Calculated properties

We ran DFT-r2SCAN on Pb2Sn2Se2TeS in Cm (+1.6% uniaxial strain along [010]) and found that its energy relative to the unstrained cell is 1.255 meV/atom and its uniaxial stress, positive in tension is 0.895 GPa.